At the r²SCAN level, an Y3Co gate electrode on amorphous silica (remark: a learned potential made the glass) shows an effective work function of the metal on the dielectric of 3.206 eV and a vacuum work function of the electrode cleaved from the insulator of 2.864 eV.

According to r²SCAN, Ru3Tc on amorphous ZrO2 (remark: a learned potential made the glass; this method failed a lab check: effective work function on HfO₂) has an effective work function of the metal on the dielectric of 4.374 eV.

At the r²SCAN level, a crystalline Mo3Au gate electrode on amorphous zirconia, with 4.5 O/nm² at the interface (remark: a learned potential made the glass; this method failed its lab check) shows an effective work function of the metal on the dielectric of 4.622 eV.

According to r²SCAN, crystalline AlHf on amorphous Al2O3 (remark: a learned potential made the glass; this method failed its lab check) has an effective work function of the metal on the dielectric of 3.532 eV.

At the r²SCAN level, a largely disordered lanthanum gate electrode on amorphous hafnium oxide, with 4.5 O/nm² at the interface (remark: a learned potential made the glass; this method failed its lab check) shows an effective work function of the metal on the dielectric of 3.333 eV.

At the r²SCAN level, a largely disordered Ba3Ta gate electrode on amorphous alumina (remark: a learned potential made the glass; this method failed its lab check) shows an effective work function of the metal on the dielectric of 2.941 eV.

According to r²SCAN, a Ru3Nb gate electrode on amorphous hafnium silicate (remark: a learned potential made the glass; this method failed a lab check: effective work function on HfO₂) has an effective work function of the metal on the dielectric of 4.528 eV.

At the r²SCAN level, a Bi3Hf gate electrode on amorphous silica (remark: a learned potential made the glass) shows an effective work function of the metal on the dielectric of 4.135 eV, a vacuum work function of the electrode cleaved from the insulator of 4.193 eV and a work of separation W_sep without relaxation of 0.032 J m-2.

According to r²SCAN, a largely disordered CaPt gate electrode on amorphous alumina (remark: a learned potential made the glass; this method failed its lab check) has an effective work function of the metal on the dielectric of 3.257 eV.

At the r²SCAN level, a largely disordered Mg3Mo gate electrode on amorphous alumina (remark: a learned potential made the glass; this method failed its lab check) shows an effective work function of the metal on the dielectric of 3.580 eV.

At the r²SCAN level, Nb3Mg on amorphous HfO2 (remark: a learned potential made the glass; this method failed a lab check: effective work function on HfO₂) shows an effective work function of the metal on the dielectric of 3.391 eV.

According to r²SCAN, a crystalline Nb3WC4 gate electrode on amorphous alumina, with 7 O/nm² at the interface (remark: a learned potential made the glass; this method failed its lab check) has an effective work function of the metal on the dielectric of 4.792 eV.

At the r²SCAN level, a crystalline strontium gate electrode on amorphous hafnium oxide (remark: a learned potential made the glass; this method failed its lab check) shows an effective work function of the metal on the dielectric of 3.190 eV.

According to r²SCAN, crystalline V3TaN4 on amorphous ZrO2 with 2 O/nm² between them (remark: a learned potential made the glass; this method failed its lab check) has an effective work function of the metal on the dielectric of 4.026 eV.

At the r²SCAN level, crystalline Mo3TiN4 on amorphous Al2O3 with 7 O/nm² between them (remark: a learned potential made the glass; this method failed its lab check) shows an effective work function of the metal on the dielectric of 6.028 eV.

According to r²SCAN, a crystalline Ti3ScC4 gate electrode on amorphous hafnium oxide (remark: a learned potential made the glass; this method failed its lab check) has an effective work function of the metal on the dielectric of 3.508 eV.

At the r²SCAN level, crystalline Ta on amorphous HfO2 (remark: a learned potential made the glass; this method failed its lab check) shows an effective work function of the metal on the dielectric of 3.825 eV.

According to r²SCAN, a crystalline MoTiC2 gate electrode on amorphous zirconia, with 2 O/nm² at the interface (remark: a learned potential made the glass; this method failed its lab check) has an effective work function of the metal on the dielectric of 3.982 eV.

According to r²SCAN, an Y3Re gate electrode on amorphous hafnium oxide (remark: a learned potential made the glass; this method failed a lab check: effective work function on HfO₂) has an effective work function of the metal on the dielectric of 3.281 eV.

At the r²SCAN level, a largely disordered thallium gate electrode on amorphous hafnium silicate, with 7 O/nm² at the interface (remark: a learned potential made the glass; this method failed its lab check) shows an effective work function of the metal on the dielectric of 4.860 eV.

At the r²SCAN level, a Ba3Re gate electrode on amorphous zirconia (remark: a learned potential made the glass; this method failed a lab check: effective work function on HfO₂) shows an effective work function of the metal on the dielectric of 3.564 eV.

According to r²SCAN, a largely disordered calcium gate electrode on amorphous zirconia, with 2 O/nm² at the interface (remark: a learned potential made the glass; this method failed its lab check) has an effective work function of the metal on the dielectric of 3.408 eV.

At the r²SCAN level, crystalline W3AlN4 on amorphous HfSiO4 with 4.5 O/nm² between them (remark: a learned potential made the glass; this method failed its lab check) shows an effective work function of the metal on the dielectric of 4.585 eV.

According to r²SCAN, a crystalline Nb3Mo gate electrode on amorphous alumina, with 2 O/nm² at the interface (remark: a learned potential made the glass; this method failed its lab check) has an effective work function of the metal on the dielectric of 3.979 eV.